{"formula": "ZrO2: monoclinic ZrO2 with 1 C and 1 Y added, and 1 Zr removed, in charge state −1, structure 7fa2c2", "xc": "PBEsol", "energy from the start [eV]": -0.20}
{"formula": "HfO2: monoclinic HfO2 with 1 C and 1 F added, and 3 O removed, in charge state −1, structure f1aa3d", "xc": "PBEsol", "energy from the start [eV]": -0.88}